Calculated properties

| Formula | Symmetry | Case | Method | Remark | Result |
|---|---|---|---|---|---|
| chalcopyrite CuAlSe₂ | I4̄2d | Ni replacing Cu (Ni_{Cu}), dopant: Ni, 10% | v2-sregTM | - | total magnetic moment per cell 0.997 Bohr magnetons; largest atomic spin magnetic moment 0.845 Bohr magnetons |
| orthorhombic LaTaO₄ | - | Pd replacing Ta (Pd_{Ta}), dopant: Pd, 25% | SOGGA | - | total magnetic moment per cell 1 Bohr magnetons |
| YGa₆AlN₈ | P4̄2m | neutral Al self-interstitial (Alᵢ), 32 atoms/cell | DFT (PBEsol) | doubtful: two programs disagree under PBEsol | total magnetic moment per cell 0.968 Bohr magnetons |
| Mn₂RhSe₄ | P1 | neutral H interstitial (Hᵢ), 35 atoms/cell | hybrid DFT (HSE06) | - | total magnetic moment per cell 3.828 Bohr magnetons; largest atomic spin magnetic moment 4.455 Bohr magnetons |
| γ-GaSe | R3m | vanadium replacing Ga (site 2 of 2), dopant: V, 12.5% | DFT (LDA) | - | total magnetic moment per cell 2 Bohr magnetons; largest atomic spin magnetic moment 2.228 Bohr magnetons |
| In₂Al₅P₄As₃ | R3m | neutral In vacancy (V_{In}) (site 2 of 2), 42 atoms/cell | DFT (PBEsol) | doubtful | total magnetic moment per cell 0.250 Bohr magnetons; largest atomic spin magnetic moment 0.086 Bohr magnetons |
| YSc4InN6 | P3m1 | neutral Sc vacancy (site 1 of 4), 36-atom cell | DFT (PBEsol) | doubtful: the moment doesn't fit the electron count, so bands are partly filled on this k-mesh | total magnetic moment per cell 1.839 Bohr magnetons; largest atomic spin magnetic moment 0.364 Bohr magnetons |
| Rb₂ThCl₂I₄ | C2/m | neutral Cl vacancy (V_{Cl}), 36 atoms/cell | DFT (PBEsol) | - | total magnetic moment per cell 0.987 Bohr magnetons; largest atomic spin magnetic moment 0.309 Bohr magnetons |